Simulation summary

We ran vdW-DF-cx on tetragonal Ti2Mo in I4/mmm, no. 139 (remark: doubtful: it includes the strain energy of another functional's geometry) and found that its formation energy per atom is -0.06 eV atom⁻¹.